Calculated properties

compound  functional  interface energy [J/m²]
NbZn3/6H-SiC (0001) interface  r2SCAN  1.75